Calculated properties

Task: estimate the r2SCAN result for CsKTeF₆ [P3].
Answer: electronic band gap at the r2SCAN level without SOC 5.28 eV

Task: estimate the r2SCAN result for SrNiGe3 [I4mm].
Answer: mean atoms-in-molecules (AIM) basin volume for Sr 17.7 Å^3, mean atoms-in-molecules (AIM) basin volume for Ni 15.5 Å^3 and mean atoms-in-molecules (AIM) basin volume for Ge 20.6 Å^3

Q: What does r²SCAN+rVV10 shifted to the HSE06 gap give for C6H14Mo2N2O8S4Zn [P21]?
A: The direct absorption onset at α = 1 μm⁻¹ is 3.69 eV, the calculated absorption onset energy minus bandgap is 0.02 eV, the direct absorption onset at α = 10 μm⁻¹ is 3.94 eV, the 589 nm absorption coefficient due to k-conserving transitions is 0.00 per μm and the ideal PCE at 0.5 μm absorber thickness (direct transitions only) is 0.4 %.

Task: estimate the r²SCAN+rVV10 result for ZrSe2Br2 [P-1].
Answer: electron effective mass at 10° from the c axis 1.7 m₀, electron effective mass m_e* at 10° to [11̄0] 3.0 m₀ and electron effective mass m_e* at 11° to [111̄] 14 m₀